{"compound": "TaNbN", "space_group": "#157", "system": "substitutional B impurity at the N site (site 2 of 2), 1/9 substitution", "method": "DFT-PBEsol", "substitution energy [eV]": 2.22}
{"compound": "ThGeSe", "space_group": "I4/mmm", "system": "Ga substituting for Ge, 1 in 10", "method": "PET-MAD-S 1.6 (machine-learned potential)", "substitution energy [eV]": 0.52}
{"compound": "MgSb2O6", "space_group": "#136", "system": "substitutional N impurity at the O site (site 1 of 2), 1/24 substitution", "method": "DFT-PBEsol", "substitution energy [eV]": 4.64}
{"compound": "zinc-blende SiGe", "space_group": "F-43m", "system": "Al substituting for Si, 1 in 16", "method": "PW91", "remark": "doubtful: it includes the strain energy of another functional's geometry", "substitution energy [eV]": 0.17}
{"compound": "MnP-type PtSi", "system": "substitutional Ni impurity at the Pt site, 1/16 substitution", "method": "DFT-r2SCAN", "remark": "doubtful: it includes the strain energy of another functional's geometry", "substitution energy [eV]": 0.43}
{"compound": "W2CuAl5", "space_group": "#65", "system": "substitutional Ni impurity at the Cu site, +1.6% biaxial strain in the (110) plane, 1/4 doping", "method": "DFT-r2SCAN", "remark": "doubtful: it includes the strain energy of another functional's geometry", "substitution energy [eV]": 0.12}
{"compound": "L21 TiCo2Sn", "system": "substitutional Zn impurity at the Co site, 1/16 substitution", "method": "DFT-PBEsol", "substitution energy [eV]": 1.13}
{"compound": "ordered Na0.5Li0.5Ta0.5Nb0.5O3", "space_group": "#146", "system": "substitutional Pb impurity at the Na site, 1/4 substitution", "method": "DFT-PBE", "remark": "doubtful", "substitution energy [eV]": 3.14}